At the HSE06 level, triclinic C₁₅H₁₇IO₃ [P1̄] shows a calculated energy band gap of 4.17 eV.